{"formula": "NaMgAs", "sg": "P4/nmm", "xc": "DFT-r2SCAN", "bandgap pressure coefficient αP [meV/GPa]": 117, "computed dE_g/d ln V [eV]": -4.29, "computed dE_g^dir/d ln V [eV]": -4.29, "hydrostatic bulk modulus [GPa]": 36.5}